Calculated properties

Compound & Space group & System & Functional & Remark & Result \\
\hline
alpha-Si$_3$N$_4$ & - & interstitial Al & HSE06 hybrid DFT & a lower state may be missing; this method missed its lab check & highest stable charge 3 e; lowest stable charge -3 e \\
rutile SnO$_2$ & - & C substitutional on Sn & DD-RSH-CAM & a further charge may be stable & highest stable charge 1 e; lowest stable charge 0.00 e \\
α-quartz SiO2 & P3221 & interstitial N & r2SCAN with HSE06 band edges & a lower state may be missing; a charge may not be stable; a further charge may be stable; the carriers may be the host's own & highest stable charge 3 e \\
baddeleyite-type HfO$_2$ & - & Cu substitutional on Hf & r2SCAN with HSE06 band edges & a charge may not be stable; the carriers may be the host's own; a further charge may be stable; this method missed its lab check & highest stable charge 3 e \\
zinc-blende BAs & - & interstitial P & r2SCAN with HSE06 band edges & a lower state may be missing & highest stable charge 1 e; lowest stable charge -1 e \\
ferroelectric orthorhombic ZrO$_2$ & - & Ir substitutional on Zr & HSE06 hybrid DFT & a charge may not be stable; the carriers may be the host's own & highest stable charge 3 e \\
zinc-blende AlAs & - & Sr substitutional on Al & HSE06 hybrid DFT & not checked against measurements & highest stable charge 1 e; lowest stable charge -1 e \\
HfZrO4 & P-1 & Ge on Hf's site, an ordered alloy & DD-RSH-CAM & the carriers may be the host's own; a charge may not be stable & highest stable charge 2 e \\
WO3 & P21/c & interstitial H & HSE06 hybrid DFT & a lower state may be missing & highest stable charge 1 e; lowest stable charge 0.00 e \\
ScAl7N8 & Cm & Mg on Al's site, an ordered alloy, on the 2a site with 4 N neighbours at a mean 1.91 Å & HSE06 hybrid DFT & a further charge may be stable; not checked against measurements & highest stable charge 0.00 e; lowest stable charge -1 e \\
rutile TiO$_2$ & P4$_2$/mnm & Cr substitutional on Ti & r2SCAN with HSE06 band edges & this method missed its lab check & highest stable charge 2 e; lowest stable charge -1 e \\
3C-SiC & F-43m & Re on Si's site & DD-RSH-CAM & - & highest stable charge 2 e; lowest stable charge 0.00 e \\
diamond (C) & - & substitutional Ce & r2SCAN with HSE06 band edges & not checked against measurements & highest stable charge 2 e; lowest stable charge -1 e \\
bixbyite In2O3 & Ia-3 & Pd on In's site, on the 8a site with 6 O neighbours at a mean 2.18 Å & DD-RSH-CAM & a further charge may be stable & highest stable charge 1 e; lowest stable charge 0.00 e \\
ZnInGaO$_4$ & R3m & Be substitutional on In & HSE06 hybrid DFT & the carriers may be the host's own; a charge may not be stable; not checked against measurements & highest stable charge 3 e \\
hexagonal BN & - & Ta substitutional on B & r2SCAN+rVV10 with HSE06 band edges & - & highest stable charge 2 e \\